Computed values

Within r2SCAN+rVV10, 4H-SiC(0001), with one H on each top Si atom, after replacing 3.1 H per nm² by I (0.98 nm² cell) (remark: from a provisional projection; on the hexagonally stacked one of this polytype's two terraces) is found to have an avg. ICOHP (Si–C back bonds, intact), before modification, surface Si binding 1 added I of -7.02 eV and a final-state average ICOHP of the unbroken back bonds to C of surface Si atoms having 1 added I neighbours of -7.11 eV.